Simulation summary

Q: What does PET-OMat-S (machine-learned potential) give for a neutral N vacancy defect (4-fold site) in orthorhombic La1 N2 O1 Ta1 (Pmc2_1) (40-atom cell, from the pure elements)?
A: The formation energy E_f is 2.87 eV.

Task: estimate the r²SCAN result for a neutral Zn interstitial in ceria (CeO2) (Fm-3m) (24-atom cell, O-rich).
Answer: formation energy E_f 2.81 eV

Task: estimate the GGA-PBEsol result for a neutral Zn vacancy defect (site 1 of 2) in trigonal Hg1 Mg1 Te4 Zn2 (P3m1) (32-atom cell, from the pure elements) (remark: doubtful).
Answer: formation energy E_f 1.97 eV

Task: estimate the GGA-PBEsol result for a neutral Li interstitial in Cs2SrMnBr6 (P-3m1) (30-atom cell, from the pure elements).
Answer: formation energy E_f 0.14 eV

Q: What does DFT-LDA give for a neutral Rh-on-Pd antisite defect in tetragonal Pd1 Rh6 Ru1 (P4/mmm) (32-atom cell, from the pure elements) (remark: doubtful: it includes the strain energy of another functional's geometry)?
A: The formation energy E_f is -0.09 eV.

Task: estimate the r2SCAN+D3(BJ)-ATM result for a neutral Mg vacancy defect in cubic In1 Mg1 Sc2 (Fm-3m) (32-atom cell, from the pure elements).
Answer: formation energy E_f 1.03 eV

Task: estimate the MACE-MPA-0 (machine-learned potential) result for a neutral Cr self-interstitial in orthorhombic Cr1 Cu1 In1 S4 (Imma) (28-atom cell, from the pure elements).
Answer: formation energy E_f -0.91 eV

Task: estimate the r2SCAN+SOC result for a neutral Ti-on-Ru antisite defect (site 1 of 2) in tetragonal Pd1 Ru3 Ti8 (P4/mmm) (48-atom cell, from the pure elements) (remark: doubtful: it includes the strain energy of another functional's geometry).
Answer: formation energy E_f 2.37 eV

Task: estimate the r²SCAN result for neutral interstitial H in tetragonal Pb2 Sn1 Sr1 Te4 (P4/mmm) (32-atom cell, from the pure elements).
Answer: formation energy E_f 1.19 eV

Task: estimate the r2SCAN+D4 result for a neutral P-on-As antisite (site 1 of 4) in Ga7P3As4 (Imm2) (28-atom cell, from the pure elements) (remark: doubtful: it includes the strain energy of another functional's geometry).
Answer: formation energy E_f -0.12 eV

Task: estimate the SevenNet-l3i5 (machine-learned potential) result for a neutral Li vacancy defect (next to 3 Sb) in hexagonal As1 Li6 Sb1 (P-6m2) (24-atom cell, from the pure elements).
Answer: formation energy E_f 1.12 eV

Q: What does DFT-LDA give for a neutral Ga vacancy defect in monoclinic Ga2 In3 P2 Sb3 (C2) (30-atom cell, from the pure elements) (remark: doubtful: it includes the strain energy of another functional's geometry)?
A: The formation energy E_f is 2.89 eV.

Task: estimate the TPSS result for a neutral Ca-on-Mg antisite in Ca2Mg6Y (P6/mmm) (27-atom cell, from the pure elements) (remark: doubtful: it includes the strain energy of another functional's geometry).
Answer: formation energy E_f 0.50 eV

Task: estimate the r2SCAN+D3(BJ) result for a neutral N vacancy defect in orthorhombic N1 Sc3 Zn1 (Imma) (30-atom cell, from the pure elements) (remark: doubtful: it includes the strain energy of another functional's geometry).
Answer: formation energy E_f 5.19 eV

Q: What does r²SCAN give for a neutral As vacancy defect (site 8 of 8) in rhombohedral Al3 As4 Ga1 (R3m) (48-atom cell, from the pure elements)?
A: The formation energy E_f is 4.41 eV.

Q: What does BEEF-vdW give for a neutral Sb vacancy defect in hexagonal As1 Hf1 Sb1 Zr1 (P6_3mc) (32-atom cell, from the pure elements) (remark: doubtful: it includes the strain energy of another functional's geometry)?
A: The formation energy E_f is 3.51 eV.